Simulation summary

AlInAu₃Ca (C2/c) by r2SCAN -> absorption of a small sphere in water (400 to 700 nm) 15 μm²/μm³, absorption of a small sphere in water (700 to 1350 nm) 3.3 μm²/μm³
Zr6PtGe2 (P-62m) by r2SCAN -> absorption of a small sphere in water (400 to 700 nm) 15 μm²/μm³, absorption of a small sphere in water (700 to 1350 nm) 4.7 μm²/μm³
Cu₅La₂Si₃ (Ibam) by r2SCAN -> absorption of a small sphere in water (400 to 700 nm) 20 μm²/μm³, absorption of a small sphere in water (700 to 1350 nm) 6.9 μm²/μm³
Cu₃AsSe₂S₂ (Fmm2) by r2SCAN -> absorption of a small sphere in water (400 to 700 nm) 12 μm²/μm³, absorption of a small sphere in water (700 to 1350 nm) 7.5 μm²/μm³